formula; symmetry; theory; near-Fermi-level density of states (DOS, window half-width ≈ 0.4 eV) [states/eV per atom]
NiCuSn2; P-3m1; r²SCAN+SOC; 0.395